DFT results

## orthorhombic PdZn₄ (Immm)
PBEsol results
lowest optical phonon at the zone centre (negative if imaginary): 70.78 cm⁻¹

## tetragonal CaAu₂Se₄ (I4₁/a), at 1 GPa
MACE-MPA-0 (machine-learned potential) results
volume: 24.9 Å³ per atom

## CuNbMo14 (Cmmm)
PBEsol results
volume: 15.3 Å³ per atom

## tetragonal FeNi₂Pd₂Cu₃ (P4mm)
PBEsol results
density of states within about 0.2 eV of the Fermi level: 0.479 states/eV per atom
spin polarisation near the Fermi level: -17.44 %
largest spin moment on one atom: 2.983 μB

## monoclinic C₄H₁₂Br₄CuN₂ (C2/c), at 6 GPa
MS0 results
largest spin moment on one atom: 0.523 μB

## monoclinic Sn₂HgZnS₄ (Cm)
MACE-MPA-0 (machine-learned potential) results
volume: 25.2 Å³ per atom

## tetragonal strontium hafnium sulfide (I4/mcm)
PBEsol results
lowest optical phonon at the zone centre (negative if imaginary): -54.48 cm⁻¹

## tetragonal HfTaW₂Ge₂ (P4mm)
vdW-DF-cx results
volume: 16.5 Å³ per atom

## orthorhombic MgFeO₂ (Pmmm)
PBEsol results
density: 4.932 g/cm³
mean distance to the nearest neighbour: 2.113 Å
lattice constant a: 2.926 Å
lattice constant b: 3.049 Å
lattice constant c: 4.234 Å
mean distance from the Fe site to its 6 nearest neighbours: 2.114 Å

## TaCo2 (Fd-3m), +1.5% biaxial strain in the (001) plane, other dimensions held
PBEsol results
calculated band gap: 0.00 eV

## trigonal TaTi₂S₂Se₄ (P3m1)
r²SCAN+D3(BJ) results
density of states within about 0.2 eV of the Fermi level: 0.328 states/eV per atom

## orthorhombic ScIn₃AlN₅ (Imm2)
GAM results
hole mass (harmonic mean over directions): 0.769 m_e